Computed values

Task: estimate the r2SCAN shifted to the HSE06 gap result for Cs2CaH4 (space group I4/mmm).
Answer: photon energy at which the direct absorption coefficient reaches 1 μm⁻¹ 4.10 eV, calculated absorption onset relative to the band gap 0.02 eV, photon energy at which the direct absorption coefficient reaches 10 μm⁻¹ 4.79 eV, direct optical absorption coefficient α at λ = 589 nm 0.00 per μm and photovoltaic efficiency limit of a 0.5 μm film from direct optical transitions 0.0 %

Task: estimate the r2SCAN+rVV10 shifted to the HSE06 gap result for tetragonal Br5 Cs2 I1 Zr1 (space group I4mm, no. 107).
Answer: photon energy at which the direct absorption coefficient reaches 1 μm⁻¹ 3.25 eV, calculated absorption onset relative to the band gap 0.03 eV, photon energy at which the direct absorption coefficient reaches 10 μm⁻¹ 3.61 eV, direct optical absorption coefficient α at λ = 589 nm 0.00 per μm and photovoltaic efficiency limit of a 0.5 μm film from direct optical transitions 2.5 %

Q: What does r2SCAN shifted to the HSE06 gap give for CaIn2S4 (space group Cccm)?
A: The photon energy at which the direct absorption coefficient reaches 1 μm⁻¹ is 3.28 eV, the calculated absorption onset relative to the band gap is 0.17 eV, the photon energy at which the direct absorption coefficient reaches 10 μm⁻¹ is 3.77 eV, the direct optical absorption coefficient α at λ = 589 nm is 0.00 per μm and the photovoltaic efficiency limit of a 0.5 μm film from direct optical transitions is 2.3 %.

Task: estimate the r2SCAN+rVV10 shifted to the HSE06 gap result for rhombohedral Cl6 Hg1 Pb1 Rb2 (space group R3̄, no. 148).
Answer: photon energy at which the direct absorption coefficient reaches 1 μm⁻¹ 3.36 eV, calculated absorption onset relative to the band gap 0.78 eV, photon energy at which the direct absorption coefficient reaches 10 μm⁻¹ 3.36 eV, direct optical absorption coefficient α at λ = 589 nm 0.00 per μm and photovoltaic efficiency limit of a 0.5 μm film from direct optical transitions 1.4 %

Q: What does r2SCAN shifted to the HSE06 gap give for hexagonal B2 Ba2 Be2 O7 (space group P6̄c2, no. 188)?
A: The photon energy at which the direct absorption coefficient reaches 1 μm⁻¹ is 5.96 eV, the calculated absorption onset relative to the band gap is 0.39 eV, the photon energy at which the direct absorption coefficient reaches 10 μm⁻¹ is 6.82 eV, the direct optical absorption coefficient α at λ = 589 nm is 0.00 per μm and the photovoltaic efficiency limit of a 0.5 μm film from direct optical transitions is 0.0 %.

Task: estimate the r2SCAN shifted to the HSE06 gap result for monoclinic Ge2 O6 Ti1 (space group C2/c, no. 15).
Answer: photon energy at which the direct absorption coefficient reaches 1 μm⁻¹ 5.32 eV, calculated absorption onset relative to the band gap 0.20 eV, photon energy at which the direct absorption coefficient reaches 10 μm⁻¹ 5.43 eV, direct optical absorption coefficient α at λ = 589 nm 0.00 per μm and photovoltaic efficiency limit of a 0.5 μm film from direct optical transitions 0.0 %

Task: estimate the r2SCAN+rVV10 shifted to the HSE06 gap result for C14H19CrNO2S2 (space group P-1).
Answer: photon energy at which the direct absorption coefficient reaches 1 μm⁻¹ 3.55 eV, calculated absorption onset relative to the band gap 0.05 eV, photon energy at which the direct absorption coefficient reaches 10 μm⁻¹ 4.00 eV, direct optical absorption coefficient α at λ = 589 nm 0.00 per μm and photovoltaic efficiency limit of a 0.5 μm film from direct optical transitions 0.7 %

Q: What does r2SCAN+rVV10 shifted to the HSE06 gap give for triclinic C₁₂H₂₀Cl₂N₂OPt (space group P1̄, no. 2)?
A: The photon energy at which the direct absorption coefficient reaches 1 μm⁻¹ is 4.27 eV, the calculated absorption onset relative to the band gap is 0.09 eV, the photon energy at which the direct absorption coefficient reaches 10 μm⁻¹ is 4.36 eV, the direct optical absorption coefficient α at λ = 589 nm is 0.00 per μm and the photovoltaic efficiency limit of a 0.5 μm film from direct optical transitions is 0.0 %.